Calculated properties

formula, space group, system, method, remark, total spin moment ms of the cell [Bohr magnetons], largest local magnetic moment (spin contribution) [Bohr magnetons]
Cd3 S6 Te2 Zn5, P3m1, "P substitutional on S (site 2 of 6), 1 of 18 replaced", DFT (LDA), doubtful, 0.126, 0.043